With PET-OMat-S (machine-learned potential), we obtain for MnO2 [P42nm] (+3% (001) biaxial strain) a ΔE vs. the undeformed cell of 16.89 meV/atom and a direction-averaged in-plane stress σ_ip (positive for tension) of 8.592 GPa.
With MACE-MPA-0 (machine-learned potential), we obtain for gamma-TaNO (uniaxially strained by -0.8% along [100]) a ΔE vs. the undeformed cell of 0.639 meV/atom and a uniaxial stress σ (positive in tension) of -1.857 GPa.
Calculations on 19H-SiC [P3m1] (+2.25% biaxial strain in the (11-20) plane) with Tersoff (force field) (remark: doubtful: the cell isn't fully relaxed) yield a ΔE vs. the undeformed cell of 16.89 meV/atom and a direction-averaged in-plane stress σ_ip (positive for tension) of 11.83 GPa.
With GGA-PBE, we obtain for Sr2TiSnO6 [Fm-3m] (-0.5% (110) biaxial strain) a ΔE vs. the undeformed cell of 0.705 meV/atom and a direction-averaged in-plane stress σ_ip (positive for tension) of -1.594 GPa.
Calculations on a free-standing 2D crystal of TiPBr (uniaxially strained in-plane by -1.5%, normal to a shortest lattice vector) with PET-OMat-S (machine-learned potential) yield a ΔE vs. the undeformed cell of 2.949 meV/atom and a uniaxial stress as force per unit width (positive for tension) of -2.222 N/m.
With GGA-PBEsol, we obtain for K5CuSe3 [P-62m] (+0.75% biaxial strain in the (0001) plane) a ΔE vs. the undeformed cell of 0.517 meV/atom and a direction-averaged in-plane stress σ_ip (positive for tension) of 0.363 GPa.
Calculations on Mg3ZnO4 [Cmmm] (-1% (001) biaxial strain) with GGA-PBEsol yield a ΔE vs. the undeformed cell of 2.372 meV/atom and a direction-averaged in-plane stress σ_ip (positive for tension) of -3.778 GPa.
With PET-OMat-S (machine-learned potential), we obtain for CoNiGeSi [Pmn21] ((001) biaxial strain, ε_∥ = -3.6%, ε_⊥ = 0) a ΔE vs. the undeformed cell of 42.87 meV/atom and a direction-averaged in-plane stress σ_ip (positive for tension) of -16.41 GPa.
Calculations on W3Re [Immm] (-0.8% uniaxial strain along [010]) with PET-OMat-S (machine-learned potential) yield a ΔE vs. the undeformed cell of 1.163 meV/atom and a uniaxial stress σ (positive in tension) of -2.968 GPa.
With GGA-PBEsol, we obtain for Li2NbBiO6 [R3] (-3% (0001) biaxial strain) a ΔE vs. the undeformed cell of 17.28 meV/atom and a direction-averaged in-plane stress σ_ip (positive for tension) of -7.642 GPa.
With EAM (force field), we obtain for Fe3Pt2Ni5 [C2/m] (+3% (001) biaxial strain) a ΔE vs. the undeformed cell of 6.945 meV/atom and a direction-averaged in-plane stress σ_ip (positive for tension) of 2.297 GPa.
Calculations on rhombohedral Bi (shear strain of +1.5% between the [1-100] and [0001] directions) with revPBE+D3(BJ) yield a ΔE vs. the undeformed cell of 0.698 meV/atom and a shear stress of 0.414 GPa.
With GGA-PBE, we obtain for Al3GaSb4 [P-43m] ((001) biaxial strain, ε_∥ = +2%, ε_⊥ = 0) a ΔE vs. the undeformed cell of 7.937 meV/atom and a direction-averaged in-plane stress σ_ip (positive for tension) of 1.996 GPa.
Calculations on ZrN [P63/mmc] (-3% (0001) biaxial strain) with PET-OMat-S (machine-learned potential) yield a ΔE vs. the undeformed cell of 37.27 meV/atom and a direction-averaged in-plane stress σ_ip (positive for tension) of -16.82 GPa.
With PET-OMAD-S+D3(BJ) (machine-learned potential), we obtain for Ga2AlAs3 [P3m1] ((0001) biaxial strain, ε_∥ = +3%, ε_⊥ = 0) a ΔE vs. the undeformed cell of 20.03 meV/atom and a direction-averaged in-plane stress σ_ip (positive for tension) of 4.518 GPa.
With GGA-PBEsol, we obtain for CdIn2SnSb4 [Cm] (+1.5% (001) biaxial strain) a ΔE vs. the undeformed cell of 3.027 meV/atom and a direction-averaged in-plane stress σ_ip (positive for tension) of 0.945 GPa.
With PET-OMAD-S (machine-learned potential), we obtain for Sr2AgGaO4 [P4/mmm] (shear strain of +1.5% between the [110] and [001] directions) a ΔE vs. the undeformed cell of 0.183 meV/atom and a shear stress of 0.263 GPa.
Calculations on Mn3Ir [P63/mmc] (shear strain of +5.4% between the [1-100] and [0001] directions) with MACE-MPA-0 (machine-learned potential) yield a ΔE vs. the undeformed cell of 8.742 meV/atom and a shear stress of 4.347 GPa.
Calculations on MgCd7Se3Te5 [Cm] (+0.5% uniaxial strain along [010]) with GGA-PBE yield a ΔE vs. the undeformed cell of 0.089 meV/atom and a uniaxial stress σ (positive in tension) of 0.181 GPa.
Calculations on SrCaRu2O6 [I-42m] (+2% uniaxial strain along [100], other dimensions held) with SevenNet-0 (machine-learned potential) yield a ΔE vs. the undeformed cell of 2.909 meV/atom and a uniaxial stress σ (positive in tension) of 3.759 GPa.
Calculations on NiPdGeSi [Pm] (+2% (100) biaxial strain) with MACE-MPA-0 (machine-learned potential) yield a ΔE vs. the undeformed cell of 6.142 meV/atom and a direction-averaged in-plane stress σ_ip (positive for tension) of 3.358 GPa.
Calculations on SnSi3Ge4 [Cm] (+1.6% biaxial strain in the (001) plane, other dimensions held) with PET-MAD-S 1.6 (machine-learned potential) yield a ΔE vs. the undeformed cell of 6.272 meV/atom and a direction-averaged in-plane stress σ_ip (positive for tension) of 2.598 GPa.
With LDA, we obtain for Bi2Ru2O7 pyrochlore ((110) biaxial strain, ε_∥ = -1.5%, ε_⊥ = 0) a ΔE vs. the undeformed cell of 8.800 meV/atom and a direction-averaged in-plane stress σ_ip (positive for tension) of -7.882 GPa.
With GGA-PBEsol, we obtain for Y3Sc2InN6 [Cm] (shear strain of +1.5% between the [100] and [010] directions) a ΔE vs. the undeformed cell of 0.966 meV/atom and a shear stress of 1.582 GPa.